Computed values

HfPdAgIn [F-43m], (110) surface, 7.0 Å thin film by PET-OMAD-S (machine-learned potential) → surface energy 1.32 J/m²